{"formula": "baddeleyite-type hafnium oxide", "case": "copper-zirconium pair (Cu_i–Zr_Hf), charge +2, spin 1/2, about C1 symmetry, nucleus: Hf with 7 O at 2.04 to 2.23 Å and 1 Cu at 2.55 Å, 2.55 Å from the atom with the most spin, the higher in isotropic coupling's size of 2 such", "xc": "HSE06 hybrid DFT", "remark": "hardly checked against measurements for such a metal; the isotropic part lacks core polarization", "¹⁷⁷Hf Fermi contact hyperfine interaction [MHz]": -5.51, "dipolar ¹⁷⁷Hf hyperfine coupling constant T (A∥ = a_iso + 2T) [MHz]": -0.32}